(110)-oriented CoMnSb₄ surface in P2/m, 8.6 Å film | DFT (PBEsol) | magnetization M: 0.4 Bohr magnetons per atom
(10-11)-oriented FeNi surface in R-3m, 4.3 Å film | r2SCAN meta-GGA | magnetization M: 1.8 Bohr magnetons per atom
(11-20)-oriented CuNiCo surface in P3m1, 4.9 Å film | DFT (PBEsol) | magnetization M: 0.8 Bohr magnetons per atom
(110)-oriented L21 GaZrCo₂ surface, 6.3 Å film | r2SCAN meta-GGA | magnetization M: 0.3 Bohr magnetons per atom
(10-10)-oriented alpha-cobalt surface, 13.0 Å film | DFT (PBE) | magnetization M: 1.7 Bohr magnetons per atom
(11-20)-oriented CuCo surface in P-6m2, 6.1 Å film | DFT (PBE) | magnetization M: 0.8 Bohr magnetons per atom
(100)-oriented MoFeAs₂ surface in Pmn2₁, 8.4 Å film | DFT (PBE) | magnetization M: 0.6 Bohr magnetons per atom
(001)-oriented CrTi₂N₃ surface in Immm, 13.2 Å film | r2SCAN meta-GGA | magnetization M: 0.4 Bohr magnetons per atom